Simulation summary

W (110), bare, MoF6 adsorbed on a full inhibitor layer of bis(dimethylamino)dimethylsilane (bound by SiMe2(NMe2)2 → SiC4H12N* + C2H6N*; 1.3 per nm²), less one molecule per cell,, lateral cell area: 1.48 nm²
functional: r2SCAN+rVV10
remark: not checked against measurements
molecular adsorption energy (negative if bound): -3.95 eV

a-SiO2 slab with 4.1 surface OH per nm², HfCl4 adsorbed on a full inhibitor layer of butyl(dimethylamino)dimethylsilane (bound by SiMe2(nBu)(NMe2) + H* → SiC6H15* + C2H7N; 2.1 per nm²), less one molecule per cell,, lateral cell area: 1.45 nm²
functional: ωB97M-V//r2SCAN+rVV10
remark: not checked against measurements; one patch of a glass that a learned potential made; the slab has a lower form
molecular adsorption energy (negative if bound): -1.02 eV

a-HfO2 slab with 6.7 surface OH per nm², H2O adsorbed on a full inhibitor layer of aniline (bound by aniline + OH* → C6H6N* + H2O; 4.2 per nm²), lateral cell area: 1.19 nm²
functional: ωB97M-V//r2SCAN+rVV10
remark: r2SCAN+rVV10 missed its lab check on layers' densities and losses; one patch of a glass that a learned potential made
molecular adsorption energy (negative if bound): -1.01 eV

Ru (0001), bare, NH3 adsorbed on a full inhibitor layer of aniline (bound by aniline → C6H6N* + ½ H2; 1.9 per nm²), lateral cell area: 1.57 nm²
functional: r2SCAN+rVV10
remark: this method missed its lab check on layers' densities and losses
molecular adsorption energy (negative if bound): -0.98 eV

a-TiO2 slab with 4.1 surface OH per nm², trichloro(cyclopentadienyl)hafnium adsorbed, lateral cell area: 1.46 nm²
functional: ωB97M-V//r2SCAN+rVV10
remark: not checked against measurements; one patch of a glass that a learned potential made
molecular adsorption energy (negative if bound): -1.93 eV

Mo(110) with a (2×1) overlayer of 0.5 ML O in threefold hollow sites, tricarbonyl(2,3-dimethylbutadiene)ruthenium adsorbed, lateral cell area: 1.12 nm²
functional: rev-vdW-DF2//r2SCAN+rVV10
remark: not checked against measurements; includes a rearrangement of the surface
molecular adsorption energy (negative if bound): -1.99 eV

amorphous Al2O3 with 7.2 OH per nm², Mo(CO)6 adsorbed on a full inhibitor layer of pivalic acid (bound by tBuCOOH + OH* → C5H9O2* + H2O; 3.6 per nm²), less one molecule per cell,, 1.11 nm² cell
functional: rev-vdW-DF2//r2SCAN+rVV10
remark: not checked against measurements; one patch of a glass that a learned potential made; the slab has a lower form
molecular adsorption energy (negative if bound): -0.44 eV

TiN(111) covered by a complete O layer continuing the N sublattice, with H on one third of the O atoms, tetrakis(dimethylamido)hafnium adsorbed, lateral cell area: 0.93 nm²
functional: rev-vdW-DF2//r2SCAN+rVV10
remark: not checked against measurements; a lower, reacted state exists
molecular adsorption energy (negative if bound): -0.55 eV

Cu2O(100) surface bearing 5.6 bridging OH groups per nm², representing the native oxide of copper, tetraisopropoxohafnium adsorbed, lateral cell area: 1.43 nm²
functional: r2SCAN+rVV10
remark: not checked against measurements; crowded by its periodic images; includes a rearrangement of the surface
molecular adsorption energy (negative if bound): -1.95 eV

a-MoO3 with 4.1 OH/nm² (Mo native oxide model), pyridine adsorbed, lateral cell area: 1.46 nm²
functional: ωB97M-V//r2SCAN+rVV10
remark: not checked against measurements; one patch of a glass that a learned potential made
molecular adsorption energy (negative if bound): -0.91 eV

amorphous Si3N4 with 4.3 NH2 and 4.3 NH per 100 Å² of surface, tetrakis(ethylmethylamido)hafnium adsorbed on a full inhibitor layer of butanal (bound by butanal → C4H8O*; 0.9 per nm²), lateral cell area: 1.16 nm²
functional: optB88-vdW//r2SCAN+rVV10
remark: not checked against measurements; crowded by its periodic images; one patch of a glass that a learned potential made; the slab has a lower form
molecular adsorption energy (negative if bound): -1.68 eV

bare Ge(100) slab with buckled Ge–Ge dimers in p(2×2) periodicity, B2H6 adsorbed, lateral cell area: 1.28 nm²
functional: optB88-vdW//r2SCAN+rVV10
remark: not checked against measurements
molecular adsorption energy (negative if bound): -0.38 eV

Pt (111), bare, bis(tert-butylimido)bis(dimethylamido)molybdenum adsorbed, lateral cell area: 1.07 nm²
functional: r2SCAN+rVV10
remark: its electronic state is in doubt
molecular adsorption energy (negative if bound): -3.85 eV

Cu (111), bare, trimethylaluminium adsorbed on a full inhibitor layer of butanethiol (bound by BuSH → C4H9S* + ½ H2; 6.1 per nm²), less one molecule per cell,, lateral cell area: 1.48 nm²
functional: rev-vdW-DF2//r2SCAN+rVV10
remark: not checked against measurements
molecular adsorption energy (negative if bound): -0.31 eV